Computed values

ScAl$_{7}$N$_{8}$ (Cm), interstitial Zn atom, ordered phase of the alloy by DD-RSH-CAM (remark: a lower state may be missing; not converged with the cell's size; a charge may not be stable; this method missed its lab check) -> (-/0) acceptor level above the valence band 5.72 eV, (-/0) acceptor level below the conduction band 0.30 eV
gaseous SiI(NMe2), name: (dimethylamido)iodosilicon by ωB97M-V//ωB97X-D3(BJ) -> Si(3p) character of the attached electron's orbital at the anion's equilibrium geometry 89 %, I(5p) character of the attached electron's orbital at the anion's equilibrium geometry 7 %, rms radius of the added electron's orbital at the anion equilibrium geometry 2.0 Å
β-phase Si$_{3}$N$_{4}$(0001) at coverages of 6.0 NH$_{2}$ nm⁻² and 6.0 NH nm⁻², reaction N-SiH(NMe2)2* + NH2 → N-Si(NMe2)2* + NH3 (hydrogen abstraction by a radical; following N-H* + SiH(NMe2)3 → N-SiH(NMe2)2* + HNMe2; the grafted Si is bonded to one NH of the surface), cell area 1.50 nm² by HSE06-D3(BJ)//r2SCAN+rVV10 with a ωB97M-V cluster correction (remark: not checked against measurements; no other adsorption site was searched) -> ΔE$_{ads}$ of the pre-reaction complex (negative when bound) -0.12 eV
Si$_{2}$H$_{6}$ on hydroxyl-covered rutile SnO$_{2}$ (110) with μ1-OH and bridging OH densities of 4.7 and 4.7 nm⁻², respectively, non-dissociative adsorption, θ = 0.78 nm⁻² by r2SCAN+rVV10 (remark: at best metastable, as a reacted form is lower in r2SCAN+rVV10) -> ΔE$_{vac}$ on adsorption 0.06 eV
gas-phase reaction Co(EtCp)2 + NH3 → Co(EtCp)(NH2) + EtCpH by ωB97M-V//PBE0-D3(BJ) (remark: not checked against measurements; a ground state's spin is unsure; the products need a change of spin; the barrier from the reactants' complex may be much higher) -> apparent enthalpy barrier of the single step at 298 K, relative to infinitely separated reactants 138.7 kJ/mol, Gibbs free energy of activation at 298 K and 1 bar (one step, relative to separated reactants) 183 kJ/mol, Gibbs free energy of activation at 500 K and 1 bar (one step, relative to separated reactants) 215 kJ/mol, Gibbs free energy of activation at 700 K and 1 bar (one step, relative to separated reactants) 247 kJ/mol
carbon (Fd$\bar{3}$m), compressed along the [111] axis, cell otherwise free to relax by r²SCAN -> d(C–C) of the most stretched bond at a compressive strain of 22% 1.526 Å, d(C–C) of the most stretched bond at a compressive strain of 24% 1.532 Å, d(C–C) of the most stretched bond at a compressive strain of 26% 1.544 Å, d(C–C) of the most stretched bond at a compressive strain of 27.2% 1.561 Å, d(C–C) of the most stretched bond at a compressive strain of 27.7% 1.568 Å, d(C–C) of the most stretched bond at a compressive strain of 28% 1.574 Å
reaction Co(cyclo[C(CHCH3)CHCHCHCH])(EtCp)* → Co(EtCp)* + cyclo[C(CHCH3)CHCHCHCH]* on Co(0001) by optB88-vdW//rev-vdW-DF2 (remark: the same calculation in rev-vdW-DF2 missed its lab check) -> activation energy (E$_{a}$) relative to the adsorbed reactant state 0.77 eV
clean Si(001)-2×1, band of the Ge-B stretch of BH2 bonded to two Ge (mixed with the skeletal bend at Ge bonded to B, Ge and two Si; the lower in wavenumber of 2 such; one mode per cell) at the reacting site after the step BH3(g) → BH2* + H* (at the two atoms of one dimer (bare Ge and bare Ge)), 2.4 nm² cell by GGA-PBEsol (remark: the product may have lower forms) -> average length of the bonds undergoing the stretching vibration 2.168 Å
isolated Ru adatom on 2 ML of pseudomorphic Ru on Ir(111) by GGA-PBEsol (remark: not checked against measurements; the added element's arrangement is assumed) -> minimum activation energy for surface diffusion by hopping 0.641 eV
non-crystalline AlF$_{3}$, top Al atom (originally bonded to 5 F) carrying 3 Cl (the surface has 3 F fewer), 1.39 nm² supercell by r2SCAN+rVV10 (remark: a state may be metastable; one site of one small amorphous model) -> Bader charge on Al 2.55 e, combined Bader charge of the ligands -2.42 e, Δz(Al), outward positive 0.40 Å, length of the shortest bond between Al and a surface atom 1.83 Å, CN of Al to the surface (remaining bonds, excluding ligands) 2
iridium monosilicide (Pnma), V_Ir-V_Si divacancy by PBEsol + transition-state theory with r2SCAN vibrations (remark: the same calculation in r2SCAN missed its lab check on diffusion in compounds; the perfect crystal would probably distort at 0 K; a lower path may exist; the crystal distorts easily, so it may depend on the cell) -> log10 of the defect diffusion coefficient along the b axis in cm²/s at 300 °C -13.4
amorphous TiO2 with 4.1 OH per nm², reaction [C6H5N]H* + Ru(EtCp)2 → [C6H5N]Ru(EtCp)* + EtCpH (Ru(EtCp)2 = bis(ethylcyclopentadienyl)ruthenium) at a full inhibitor layer of aniline (bound by aniline + OH* → C6H6N* + H2O; 2.7 per nm²), 1.46 nm² cell, gas at 10 Pa by transition-state theory on r2SCAN+rVV10 (remark: not checked against measurements; an unconfirmed saddle; one patch of a glass that a learned potential made; the separated products may be too high; with estimated vibrations) -> log10 of net reaction events per site per second at 150 °C, disregarding competing reactions -18.4, log10 of net reaction events per site per second at 250 °C, disregarding competing reactions -15.2, log10 of net reaction events per site per second at 350 °C, disregarding competing reactions -13.0
H-terminated 4H-SiC(0001) (one H per surface Si atom), band of the Si-H stretch of SiH bonded to three C (3 modes per cell) at the reacting site after the step Si-H* + SiMe3(NMe2) → Si-SiMe3* + HNMe2, 1.0 nm² surface cell by r2SCAN+rVV10 (remark: the product may have lower forms) -> average length of the bonds undergoing the stretching vibration 1.475 Å, Cartesian interatomic force constant along the bond 17.0 eV/Å²
amorphous HfO$_{2}$ surface with an OH density of 6.7 nm⁻², bis(cyclopentadienyl)dimethylhafnium adsorbed on a full inhibitor layer of acetic acid (bound by AcOH + OH* → C2H3O2* + H2O; 6.7 per nm²), 1.19 nm² supercell, gas pressure 10 Pa by transition-state theory on rev-vdW-DF2//r2SCAN+rVV10 (remark: not checked against measurements; one patch of a glass that a learned potential made; with estimated vibrations) -> log10 of the equilibrium fractional coverage by the intact molecule at 250 °C, ignoring reactions -7.9
amorphous InGaZnO$_{4}$ (a-InGaZnO$_{4}$), In atom (bonded to 5 O; 2.85 Å from the defect) at an O vacancy holding one H (charge +1; as H on metal; the missing O was bonded to 2 Ga and 1 Zn; nearest metals Ga at 1.8 Å, Zn at 2.0 Å, Ga at 2.8 Å, In at 2.9 Å and In at 3.4 Å) by LAK on r2SCAN geometries (remark: such values missed their lab check, which had only other elements; a learned potential made the glass; includes a lasting rearrangement of the glass) -> indium-115 quadrupolar coupling C_Q -229 MHz
gaseous NbO2F, name: fluorodioxoniobium by ωB97X-D3(BJ) -> ZPVE 0.214 eV